First-principles data

According to transition-state theory on rev-vdW-DF2//r2SCAN+rVV10 (no better than guessing on published processes), the initial uptake of (2,4-dimethylpentadienyl)(ethylcyclopentadienyl)ruthenium after the inhibitor acetylacetone (enol) (100 Pa; a full layer wherever it stays) on uncovered TiN(100) vs. amorphous Si₃N₄ functionalized with NH₂ at 4.3/nm² and NH at 4.3/nm² (P_prec = 10 Pa) (remark: this method missed its lab check on sticking probabilities; first steps on ideal surfaces, not a film's selectivity; one patch of a glass that a learned potential made; the limits are for a further step that takes 1 s or no time; the slab has a lower form; this approach missed its lab check on selectivity; uptake on Si3N4 may be too low; uptake on TiN(100) is rough) has a log₁₀ of uptake rate on TiN(100) over Si₃N₄ (lower limit, 150 °C) of -57.1 and an upper bound on log10(r_TiN(100)/r_Si₃N₄) at 150 °C of -49.8.